DFT-r2SCAN gives the lanthanum zinc silicide La4ZnSi [F-43m] a nearest neighbours (La–Si) of 3.02 Å and a nearest neighbours (La–Zn) of 3.33 Å.
r2SCAN+rVV10 predicts that the potassium zinc chloride K3ZnCl5 [I4/mcm] has a nearest neighbours (Zn–Cl) of 2.25 Å and a nearest neighbours (K–Cl) of 3.06 Å.
DFT-r2SCAN predicts that YFe4B4 [P42/n] has a nearest neighbours (B–B) of 1.73 Å, a nearest neighbours (Fe–B) of 2.01 Å and a nearest neighbours (Y–B) of 2.73 Å.
DFT-r2SCAN gives Pd8GeTe2 [C2/m] a nearest neighbours (Pd–Ge) of 2.54 Å and a nearest neighbours (Pd–Te) of 2.64 Å.
DFT-r2SCAN predicts that La8MgCo4 intermetallic [C2/m] has a nearest neighbours (La–Co) of 2.64 Å and a nearest neighbours (La–Mg) of 3.82 Å.
DFT-r2SCAN gives the scandium niobium germanide Sc2Nb3Ge4 [Pnma] a nearest neighbours (Ge–Ge) of 2.56 Å, a nearest neighbours (Nb–Ge) of 2.60 Å and a nearest neighbours (Sc–Ge) of 2.76 Å.
DFT-r2SCAN gives La4CoNi intermetallic [P21/m] a nearest neighbours (Co–Ni) of 2.51 Å, a nearest neighbours (La–Co) of 2.55 Å and a nearest neighbours (La–Ni) of 2.60 Å.
DFT-r2SCAN gives Sc4SnSbN2 [P-6m2] a nearest neighbours (Sc–N) of 2.24 Å, a nearest neighbours (Sc–Sb) of 3.02 Å and a nearest neighbours (Sc–Sn) of 3.08 Å.